{"compound": "TiTa2Al2", "space_group": "P4/mbm", "system": "on the lattice of TiMo2Al2", "method": "PBEsol+DMFT", "computed electronic band gap [eV]": 0.00}